{"compound": "NbGa3", "space_group": "I4/mmm", "method": "DFT (r2SCAN)", "bulk modulus [GPa]": 137}
{"compound": "Sb4S3", "space_group": "R-3m", "method": "rev-vdW-DF2", "V/N [Å³/atom]": 26.2}